formula	symmetry	system	functional	surface energy [J/m2]
Pb3SbTe2	No. 164	(10-10) surface plane	r2SCAN+rVV10	0.4